| Crystal | Space group | System | Theory | Remark | Surface energy [J/m2] | measured |
|---|---|---|---|---|---|---|
| Hg2STe | R3m | (11-20) surface, 4.4 Å film | GGA-PBEsol | - | 0.11 | - |
| Mg3Au | P63/mmc | (0001) surface plane, 4.3 Å film | MACE-MPA-0 (machine-learned potential) | - | 0.76 | - |
| InAlSe3 | R32 | (10-10) surface plane, 3.9 Å film | GGA-PBE | - | 0.04 | - |
| PdNiGe | P4/nmm | (100) surface, 3.6 Å film | GGA-PBEsol | - | 1.69 | - |
| Zr2Ag | I4/mmm | (001) surface plane, 17.9 Å film | PW91 | doubtful: it includes the strain energy of another functional's geometry | 2.23 | - |
| HfZrCN | P4/mmm | (110) surface plane, 4.6 Å film | GGA-PBEsol | - | 1.87 | - |
| TiNbGe2Si2 | C2 | (100) surface plane, 4.3 Å film | SevenNet-0 (machine-learned potential) | - | 1.10 | - |
| Li2Pt | P6/mmm | (11-20) surface plane, 12.5 Å film | r²SCAN | doubtful: it includes the strain energy of another functional's geometry | 0.93 | - |
| w-BN | P63mc | (10-10) surface plane, 11.1 Å film | non-SCC DFTB+LJ (tight binding) | - | 1.16 | - |
| MgLiBi | F-43m | (110) surface plane, 11.4 Å film | r²SCAN | doubtful: the reference from which the result counts may be unsound | 0.28 | - |
| Cd4ZnS2Se3 | Imm2 | (100) surface plane, 8.3 Å film | Stillinger-Weber (force field) | - | 0.85 | - |
| TaVO5 | P21/m | (001) surface, 12.4 Å film | r²SCAN | - | 0.72 | - |
| antiferrodistortive SrTiO3 | - | (100) surface plane, 5.6 Å film | SevenNet-0+D3(BJ) (machine-learned potential) | - | 1.12 | - |
| Ru3Ga4 | C2/m | (001) surface plane, 9.6 Å film | r²SCAN | doubtful: it includes the strain energy of another functional's geometry | 1.49 | - |
| WGeSi | I4mm | (110) surface plane, 13.9 Å film | RPBE | doubtful: it includes the strain energy of another functional's geometry | 1.84 | - |
| In3AsSb2 | P3m1 | (11-20) surface plane, 9.0 Å film | GGA-PBEsol | - | 0.43 | - |
| rock-salt GeC | Fm-3m | (001) surface plane, 19.5 Å film | r²SCAN | - | 0.78 | - |
| Ta2WMo2 | C2/m | (100) surface plane, 19.4 Å film | GGA-PBEsol | - | 3.22 | - |
| InGaAlP3 | Cm | (010) surface, 8.0 Å film | GGA-PBE | - | 0.71 | - |
| MnFe2 | Fmmm | (001) surface plane, 12.1 Å film | MEAM (force field) | - | 2.31 | - |
| ordered Hf0.2Ti0.8N | Immm | (001) surface plane, 7.6 Å film | PET-MAD-S 1.6 (machine-learned potential) | - | 3.06 | - |
| ordered Hf0.5Zr0.5O2 | Pc | (010) surface plane, 5.3 Å film | MACE-MPA-0 (machine-learned potential) | - | 0.85 | - |
| Ta2NbSi6 | C222 | (001) surface plane, 13.2 Å film | PET-OMAD-S (machine-learned potential) | - | 2.29 | - |
| beta-Ag2Te | P21/c | (001) surface plane, 3.9 Å film | PET-OMat-S (machine-learned potential) | - | 0.18 | - |
| MoPt2-type VPt2 | Immm | (001) surface, 8.4 Å film | WC | doubtful: it includes the strain energy of another functional's geometry | 2.60 | - |
| ZrSiN2F2 | Fdd2 | (010) surface, 9.8 Å film | SevenNet-l3i5 (machine-learned potential) | - | 0.85 | - |
| body-centered cubic Mo | - | (111) surface plane, 6.4 Å film | PET-OMAD-S (machine-learned potential) | - | 3.28 | Mo (bcc, Im-3m): mean surface energy 2.2 J/m² |
| rock-salt BaSe | Fm-3m | (110) surface, 6.9 Å film | GGA-PBE | doubtful: it includes the strain energy of another functional's geometry | 0.65 | - |
| PdSeS | Pca21 | (100) surface plane, 5.8 Å film | WC | doubtful: it includes the strain energy of another functional's geometry | 0.46 | - |
| Cd3Hg2SeTe4 | I-4m2 | (100) surface plane, 7.0 Å film | WC | doubtful: it includes the strain energy of another functional's geometry | 0.32 | - |
| PbCdSeTe | R3m | (11-20) surface plane, 8.7 Å film | GGA-PBE | - | 0.13 | - |
| HfO2 | P42/nmc | (100) surface, 3.6 Å film | rSCAN | doubtful: it includes the strain energy of another functional's geometry | 1.13 | - |